## hexagonal La<sub>3</sub>LuBeS<sub>7</sub> [P6<sub>3</sub>, No. 173]
r2SCAN meta-GGA results
principal EFG component V<sub>zz</sub> at the La site: 9.42 ×10²¹ V/m²
La-site field-gradient asymmetry parameter: 0.63
magnitude of the La quadrupole coupling constant: 46.9 MHz
highest NQR transition frequency for La: 9.63 MHz
principal EFG component V<sub>zz</sub> at the Lu site: -3.79 ×10²¹ V/m²
Lu-site field-gradient asymmetry parameter: 0.00